Simulation summary

tetragonal MnFe3Al4 (P4/mmm, #123) by DFT-r2SCAN → magnetization M 0.00 μ_B/atom
hexagonal NaAuTe (P63/mmc, #194) by DFT-r2SCAN → magnetization M 0.00 μ_B/atom
HgGa4As4S (R3m) by r²SCAN+rVV10 → magnetization M 0.00 μ_B/atom
orthorhombic Bi2TeS5 (Cmcm, #63) by r²SCAN+rVV10 → magnetization M 0.00 μ_B/atom
hexagonal Cr3GaC2 (P63/mmc, #194) by DFT-r2SCAN → magnetization M 0.38 μ_B/atom
CaAl2Ge2O8 (P-3) by DFT-HSE06 → magnetization M 0.00 μ_B/atom
corundum-type Mg4Ta2O9 (P-3c1) by r²SCAN+rVV10 → magnetization M 0.00 μ_B/atom
orthorhombic BaAg2SnTe4 (I222, #23) by DFT-r2SCAN → magnetization M 0.00 μ_B/atom
orthorhombic La2Ti2O7 (Cmc21, #36) by DFT-r2SCAN → magnetization M 0.00 μ_B/atom
orthorhombic Ti3GeO8 (Cmmm, #65) by HSEsol → magnetization M 0.00 μ_B/atom
orthorhombic Na2VO3 (Pnma, #62) by r²SCAN+rVV10 (remark: the magnetic order is undecided) → magnetization M 0.17 μ_B/atom
NbRu2Be (Fm-3m) by DFT-r2SCAN → magnetization M 0.00 μ_B/atom
Rh3Sb2 (P-6m2) by DFT-r2SCAN → magnetization M 0.00 μ_B/atom
trigonal BiGa8V7O24 (P-3m1, #164) by r²SCAN+U (remark: the magnetic order is undecided) → magnetization M 0.35 μ_B/atom
LaBiOS2 (P4/nmm) by optB86b-vdW → magnetization M 0.00 μ_B/atom
PrTiSbO6 (P312) by DFT-r2SCAN (remark: 4f moments left out) → magnetization M 0.00 μ_B/atom
tetragonal Zr2Hg3In3 (P4mm, #99) by r²SCAN+rVV10 → magnetization M 0.00 μ_B/atom
monoclinic Ag3HfF7 (Cm, #8) by r²SCAN+rVV10 → magnetization M 0.00 μ_B/atom
trigonal TlFeMo2O8 (P-3, #147) by r²SCAN+U+rVV10 → magnetization M 0.00 μ_B/atom
Sm16WZn7Sb32 (I-42m) by r²SCAN+rVV10 (remark: 4f moments left out) → magnetization M 0.00 μ_B/atom
trigonal LaSiBO5 (P31, #144) by DFT-r2SCAN → magnetization M 0.00 μ_B/atom
hexagonal TiOsCu (P63/mmc, #194) by DFT-r2SCAN → magnetization M 0.00 μ_B/atom
monoclinic FeAsO4 by DFT-HSE06 → magnetization M 0.00 μ_B/atom
monoclinic Li4MnW3O12 (P2, #3) by r²SCAN+U → magnetization M 0.00 μ_B/atom
orthorhombic HfTaSi (Fmmm, #69) by DFT-r2SCAN → magnetization M 0.00 μ_B/atom
monoclinic YInTe3 (C2/m, #12) by r²SCAN+rVV10 → magnetization M 0.00 μ_B/atom
orthorhombic GeTe by HSE06+D3 → magnetization M 0.00 μ_B/atom
trigonal Mg3Se2S (P-3m1, #164) by DFT-r2SCAN → magnetization M 0.00 μ_B/atom
tetragonal Sc2NiAl4Si2 (I4/mmm, #139) by r²SCAN+rVV10 → magnetization M 0.00 μ_B/atom
cubic spinel ZnAl2S4 by DFT-r2SCAN → magnetization M 0.00 μ_B/atom
rhombohedral Zn3Al2Se6 (R3, #146) by DFT-HSE06 → magnetization M 0.00 μ_B/atom
orthopyroxene MgGeO3 by DFT-HSE06 → magnetization M 0.00 μ_B/atom